First-principles data

Formula & Space group & System & Method & Remark & Result \\
\hline
Hf2Nb2CN2 & Imm2 & (010) surface, 11.1 Å film & DFT (PBEsol) & - & electronic density of states near the Fermi level (within about 0.2 eV) 0.407 states/eV per atom \\
tetragonal CaTi₂Ga₄ & No. 139 & (100) facet, 3.4 Å thick layer & r2SCAN+SOC & doubtful & electronic density of states near the Fermi level (within about 0.2 eV) 1.050 states/eV per atom \\
MnPt3Cu & Cmcm & (110) surface, 7.6 Å film & HSE06 hybrid DFT & not the ground state & electronic density of states near the Fermi level (within about 0.2 eV) 0.344 states/eV per atom; spin polarization near the Fermi level 4.31 %; maximum local spin moment 4.498 μ_B \\
monoclinic Au₅Cu₂ & No. 15 & (110) facet, 8.9 Å thick layer & GAM & doubtful & electronic density of states near the Fermi level (within about 0.2 eV) 0.239 states/eV per atom \\